formula	symmetry	theory	calculated lowest direct bandgap [eV]
caesium tin bromide (CsSnBr3)	No. 161	HSE06 hybrid DFT	1.96
LiRu2O4	No. 227	r2SCAN meta-GGA	0.55